crystal & symmetry & method & result \\
\hline
CoGe2O6Sr & No. 15 & PBEsol+DMFT at 600 K with no U on the anions, paramagnetic, at long wavelengths & long-wavelength refractive index from DMFT 1.95 \\
Ag2BeSiSe4 & I-4 & ensemble Monte Carlo (on r2SCAN's valleys corrected by HSE06) & average electron velocity over the first 50 nm at 100 kV/cm 2.82 10⁷ cm/s; electron vd (100 kV/cm) 1.07 10⁷ cm/s \\
Cu2InPa & No. 225 & isotropic Eliashberg theory in r2SCAN & Tc (isotropic Migdal–Eliashberg) 0.0 K \\
NSc3Sn & No. 221 & r²SCAN & ratio of the second-largest to the largest principal plasma energy 1; planar-surface αs 53 %; T_vis (daylight, 200 nm thick film) 0.00 %; localized surface plasmon resonance quality factor −ε1/ε2 at 555 nm 0.00; optical reflectivity at a wavelength of 555 nm 32 %; difference in %R between polarizations (λ = 555 nm) 0 points \\